Computed values

* a free-standing (100) film of 6 cation layers cut from polar orthorhombic (Pca21) ZrO2, polar axis c, 1×2 cell, bare, doped with 1 Sn for Zr per 51 Å² cell, dopants in the second cation layer: LDA on r2SCAN+rVV10 geometries (remark: the same calculation in r2SCAN+rVV10 missed its lab check; the doped film is only metastable with the dopants in the middle) segregation energy from the film's middle (negative if favorable) -0.079 eV per Sn